Simulation summary

According to SevenNet-l3i5 (machine-learned potential), Ba4SSe3 (#166) has a lowest optical phonon at the zone centre (negative if imaginary) of 41.97 cm⁻¹.
According to r2SCAN meta-GGA, W2GeSi3 (#123) has a density of states within about 0.4 eV of the Fermi level of 0.132 states/eV per atom.
At the r2SCAN meta-GGA level, Si2STe3 (Cm) (remark: doubtful: it includes the strain energy of another functional's geometry) shows a formation energy of -0.22 eV per atom.
According to revPBE0+SOC, InGa6As7 (R3m) has a calculated smallest direct gap of 1.437 eV.